{"formula": "In2Au9Cu", "sg": "P4/mmm, #123", "xc": "DFT-r2SCAN", "ω_p [eV]": 7.60, "rms electron group velocity at E_F [×10⁵ m/s]": 11.1, "resistivity–mean free path product (ρλ) [×10⁻¹⁶ Ω m²]": 9.83, "lowest plasma frequency ω_p [eV]": 7.34, "maximum plasma frequency [eV]": 7.72, "ρ_0λ along the best axis [×10⁻¹⁶ Ω m²]": 9.44}
{"formula": "C16H22Fe3N2O20P4", "sg": "P-1, #2", "xc": "r2SCAN+rVV10", "ω_p [eV]": 0.13, "rms electron group velocity at E_F [×10⁵ m/s]": 0.20, "resistivity–mean free path product (ρλ) [×10⁻¹⁶ Ω m²]": 635, "lowest plasma frequency ω_p [eV]": 0.08, "maximum plasma frequency [eV]": 0.20, "ρ_0λ along the best axis [×10⁻¹⁶ Ω m²]": 301}
{"formula": "AlYB4", "sg": "Pbam, #55", "xc": "DFT-r2SCAN", "ω_p [eV]": 4.02, "rms electron group velocity at E_F [×10⁵ m/s]": 7.44, "resistivity–mean free path product (ρλ) [×10⁻¹⁶ Ω m²]": 24.2, "lowest plasma frequency ω_p [eV]": 3.19, "maximum plasma frequency [eV]": 5.29, "ρ_0λ along the best axis [×10⁻¹⁶ Ω m²]": 14.8}
{"formula": "BiCu5Pd6", "sg": "Cmmm, #65", "xc": "DFT-r2SCAN", "ω_p [eV]": 4.68, "rms electron group velocity at E_F [×10⁵ m/s]": 6.53, "resistivity–mean free path product (ρλ) [×10⁻¹⁶ Ω m²]": 15.3, "lowest plasma frequency ω_p [eV]": 3.92, "maximum plasma frequency [eV]": 5.56, "ρ_0λ along the best axis [×10⁻¹⁶ Ω m²]": 11.5}
{"formula": "PtMgPr", "sg": "P-62m, #189", "xc": "DFT-r2SCAN", "ω_p [eV]": 3.27, "rms electron group velocity at E_F [×10⁵ m/s]": 3.40, "resistivity–mean free path product (ρλ) [×10⁻¹⁶ Ω m²]": 17.1, "lowest plasma frequency ω_p [eV]": 2.81, "maximum plasma frequency [eV]": 4.04, "ρ_0λ along the best axis [×10⁻¹⁶ Ω m²]": 11.5}
{"formula": "Al6Zn3Ca2", "sg": "P-62m, #189", "xc": "DFT-r2SCAN", "ω_p [eV]": 3.77, "rms electron group velocity at E_F [×10⁵ m/s]": 5.96, "resistivity–mean free path product (ρλ) [×10⁻¹⁶ Ω m²]": 22.3, "lowest plasma frequency ω_p [eV]": 3.35, "maximum plasma frequency [eV]": 4.51, "ρ_0λ along the best axis [×10⁻¹⁶ Ω m²]": 15.3}
{"formula": "Pd5TlTe", "sg": "P4/mmm", "xc": "DFT-r2SCAN", "ω_p [eV]": 3.54, "rms electron group velocity at E_F [×10⁵ m/s]": 4.65, "resistivity–mean free path product (ρλ) [×10⁻¹⁶ Ω m²]": 20.2, "lowest plasma frequency ω_p [eV]": 3.46, "maximum plasma frequency [eV]": 3.69, "ρ_0λ along the best axis [×10⁻¹⁶ Ω m²]": 20.1}
{"formula": "InZnMg2", "sg": "P4/mmm, #123", "xc": "DFT-r2SCAN", "ω_p [eV]": 9.37, "rms electron group velocity at E_F [×10⁵ m/s]": 13.8, "resistivity–mean free path product (ρλ) [×10⁻¹⁶ Ω m²]": 8.13, "lowest plasma frequency ω_p [eV]": 9.08, "maximum plasma frequency [eV]": 9.93, "ρ_0λ along the best axis [×10⁻¹⁶ Ω m²]": 7.09}
{"formula": "ordered MgIn0.25Ga0.75", "sg": "P4/mmm, #123", "xc": "DFT-r2SCAN", "ω_p [eV]": 8.61, "rms electron group velocity at E_F [×10⁵ m/s]": 12.9, "resistivity–mean free path product (ρλ) [×10⁻¹⁶ Ω m²]": 9.19, "lowest plasma frequency ω_p [eV]": 8.40, "maximum plasma frequency [eV]": 8.71, "ρ_0λ along the best axis [×10⁻¹⁶ Ω m²]": 9.04}
{"formula": "Co4YB4", "sg": "P42/n, #86", "xc": "DFT-r2SCAN", "ω_p [eV]": 1.77, "rms electron group velocity at E_F [×10⁵ m/s]": 2.11, "resistivity–mean free path product (ρλ) [×10⁻¹⁶ Ω m²]": 35.6, "lowest plasma frequency ω_p [eV]": 1.15, "maximum plasma frequency [eV]": 2.61, "ρ_0λ along the best axis [×10⁻¹⁶ Ω m²]": 17.2}
{"formula": "AlZnAg6", "sg": "P4/mmm, #123", "xc": "DFT-r2SCAN", "ω_p [eV]": 7.98, "rms electron group velocity at E_F [×10⁵ m/s]": 12.1, "resistivity–mean free path product (ρλ) [×10⁻¹⁶ Ω m²]": 9.55, "lowest plasma frequency ω_p [eV]": 7.88, "maximum plasma frequency [eV]": 8.04, "ρ_0λ along the best axis [×10⁻¹⁶ Ω m²]": 9.33}
{"formula": "CoBiSe", "sg": "Pmn21, #31", "xc": "DFT-r2SCAN", "ω_p [eV]": 1.09, "rms electron group velocity at E_F [×10⁵ m/s]": 2.30, "resistivity–mean free path product (ρλ) [×10⁻¹⁶ Ω m²]": 101, "lowest plasma frequency ω_p [eV]": 0.82, "maximum plasma frequency [eV]": 1.32, "ρ_0λ along the best axis [×10⁻¹⁶ Ω m²]": 74.1}